First-principles data

A (110)-oriented film of CrMnIrSi (around 8 angstroms thick, outermost chromium swapped out for titanium) was studied in PBEsol (remark: doubtful), where its average nearest-neighbor distance ⟨dNN⟩ equals 2.477 Å, its thickness d from the bottommost to the topmost atom equals 6.546 Å and its substituent–host nearest-neighbor distance in the film equals 2.567 Å.

Cd replacing Al (Cd(Al)) (site 5 of 6) in ordered AlAs₀.₅Sb₀.₅ (space group #6) (x_Cd = 8.33%) was studied in r2SCAN (remark: doubtful: the moment doesn't fit the electron count, so bands are partly filled on this k-mesh), where its calculated maximum gap around the Fermi energy equals 0.446 eV and its calculated energy gap between occupied and unoccupied states equals 0.000 eV.

Within r2SCAN, a HfTiInN(112̄0) slab (space group #164) (7.9 Å thick film) (remark: doubtful) is found to have a N(E) within ~0.2 eV of EF of 0.556 states/eV per atom.

Within HSE06, a LiScPdGe(110) slab (space group #216) (4.4 Å thick film) (remark: doubtful: it includes the strain energy of another functional's geometry) is found to have a specific surface energy of 1.18 J/m2.

A neutral N monovacancy (V(N)) (next to 1 Cr, 4 Nb and 1 Ta) in Ta₂NbCr₅N₄ (space group #99) (48-atom supercell, referenced to the pure elements) was studied in PBEsol (remark: doubtful), where its energy of formation equals 2.72 eV.

Within HSE06, a neutral Ir-on-Ni antisite (Ir(Ni)) in YScIrNi (space group #216) (32-atom simulation cell) is found to have a N(E) within ~0.4 eV of EF of 0.427 states/eV per atom.

a CrB-type molybdenum monoboride(100) slab (6.3 Å thick film) was studied in r2SCAN, where its average nearest-neighbor distance ⟨dNN⟩ equals 2.027 Å, its separation of the film's two opposite outermost atomic planes equals 4.670 Å and its separation of the closest pair of atoms equals 1.779 Å.

Within TASK, a neutral Te monovacancy (V(Te)) in NiTeS₂ (space group #166) (28-atom simulation cell) is found to have a N(E) within ~0.4 eV of EF of 0.585 states/eV per atom.

CoPtNi₃Al₃ (space group #99) was studied in HSE06 (remark: doubtful: it includes the strain energy of another functional's geometry), where its enthalpy of formation equals -0.50 eV/atom.

silver aluminium sulfide (AgAlS₂) (space group #156) was studied in PBEsol, where its second-order elastic constant C44 equals 24.21 GPa, its ν (Hill average) equals 0.322, its vL (polycrystal) equals 5.426 km s⁻¹, its transverse wave speed cT in a polycrystalline solid equals 2.779 km s⁻¹ and its Debye temperature ΘD from the average sound velocity equals 354.3 K.

a Mg₂AuSn(110) slab (space group #123) (6.9 Å thick film) was studied in r²SCAN+rVV10 (remark: doubtful: it includes the strain energy of another functional's geometry), where its specific surface energy equals 0.88 J/m2.

A neutral Pd monovacancy (V(Pd)) (site 2 of 3) in La₂Pd₄As₃P (space group #115) (40-atom supercell, referenced to the pure elements) was studied in optB88-vdW (remark: doubtful: it includes the strain energy of another functional's geometry), where its energy of formation equals 0.87 eV.

Within HSE06, Hf3Sc3Ru4Ga2 (space group I4/mmm) is found to have a N(E) within ~0.4 eV of EF of 0.197 states/eV per atom, a GH of 91.35 GPa, a VRH Young's modulus of 227.7 GPa, a highest zone-center phonon frequency of the computed cell of 301.3 cm-1, a ν (Hill average) of 0.246 and a vL (polycrystal) of 5.272 km s⁻¹.

a Mg₄La₂PtAg(010) slab (space group #38) (6.6 Å thick film) was studied in PBEsol, where its specific surface energy equals 1.01 J/m2.

A neutral Ir-on-Ni antisite (Ir(Ni)) (next to 8 Al) in IrPt₂Ni₃Al₆ (space group #99) (48-atom simulation cell) was studied in TM, where its N(E) within ~0.4 eV of EF equals 0.380 states/eV per atom.

Within r2SCAN, O replacing C (O(C)) in TiTaC₂ (space group #141) (1 in every 16 substituted) is found to have a lattice parameter along the a axis of 4.402 Å, a lattice parameter c of 8.793 Å, an average bond length at the dopant site (6 nearest neighbors) of 2.297 Å and a relative variation of the volume per atom of 0.030 %.

Sr3Cu4Al2 (space group C2/m) was studied in PBEsol (remark: without LO-TO splitting), where its highest-frequency Γ mode without LO–TO splitting equals 312 cm-1.

Pt8Ni (space group I4/mmm) was studied in PBEsol, where its second-order elastic constant C13 equals 240.1 GPa, its second-order elastic constant C33 equals 359.5 GPa, its second-order elastic constant C44 equals 102.4 GPa, its largest on-site spin moment equals 0.811 μ_B, its ν (Hill average) equals 0.365 and its vL (polycrystal) equals 4.368 km s⁻¹.

Within PBEsol, a neutral Co-on-Zn antisite (Co(Zn)) in CoZnSnO₄ (space group #74) (28-atom simulation cell) is found to have a N(E) within ~0.4 eV of EF of 0.500 states/eV per atom, a spin polarization near EF of -78.39 %, a net magnetic moment of the simulation cell (spin only) of 15.02 μ_B and a largest on-site spin moment of 2.540 μ_B.

Ba replacing Sr (Ba(Sr)) (12-fold site) in Sr₉In₃O₂ (space group #164) (1 in every 18 substituted) was studied in r2SCAN, where its energy of substitution equals 0.10 eV.

In₄Ga₂ScAlO₁₂ (space group #1) was studied in MACE-MPA-0 (machine-learned potential), where its transverse wave speed cT in a polycrystalline solid equals 2.181 km s⁻¹ and its Debye temperature ΘD from the average sound velocity equals 312.7 K.

Within r²SCAN+SOC, W replacing Ti (W(Ti)) (site 3 of 4) in Ti₅Nb₃CN₇ (space group #8) (1 in every 10 substituted) is found to have a N(E) within ~0.4 eV of EF of 0.366 states/eV per atom.

a Mo₅Ir₄Ni(110) slab (space group #123) (7.7 Å thick film) was studied in r2SCAN, where its specific surface energy equals 3.22 J/m2.

Within BEEF-vdW, Mo substituting for Cr in V4CrMn3 (space group P4/mmm) (1 in 4) (remark: doubtful: the average over energy may be far from the value at the Fermi level itself, and can even change the other way) is found to have a N(E) within ~0.4 eV of EF of 0.609 states/eV per atom.